With GGA-PBEsol, we obtain for Mg2SnCdSe4 (C2/m, monoclinic) (+1.5% biaxial strain in the (010) plane) a volume per atom of 22.8 Å³/atom.
With HSE, we obtain for Mg2AlBiO6 (R3, rhombohedral) (-0.8% biaxial strain in the (0001) plane) (remark: doubtful) a directionally averaged hole effective mass (harmonic mean) of 1.881 m0.
With SevenNet-0 (machine-learned potential), we obtain for Cd3Zn3S2Se4 (P3m1, trigonal) a volume per atom of 25.5 Å³/atom.
Calculations on Ag2InSeS2 (Cc, monoclinic) (+3% biaxial strain in the (001) plane) with HSE (remark: doubtful: the average over energy may be far from the value at the Fermi level itself, and can even change the other way) yield a D(E) averaged from about 0.4 eV below to about 0.4 eV above E_F of 0.363 states/eV per atom.
Calculations on Cr8InGa (P4/m) with GGA-PBEsol yield a D(E) averaged from about 0.2 eV below to about 0.2 eV above E_F of 0.254 states/eV per atom and a max. atomic spin moment m_s of 1.150 Bohr magnetons.
With HISS, we obtain for AgAuIn4 (Ama2, orthorhombic) (remark: doubtful) a D(E) averaged from about 0.4 eV below to about 0.4 eV above E_F of 0.283 states/eV per atom.
With TM, we obtain for Ru3Si2B2 (Cmmm, orthorhombic) a formation energy from the elements of -0.35 eV/atom.
Calculations on NaHoO2 (R-3m, rhombohedral) with GGA-PBEsol yield a lattice constant a of 3.374 Å, a length of lattice vector c of 16.48 Å, a density of 6.745 g/cc and a mean NN distance of 2.329 Å.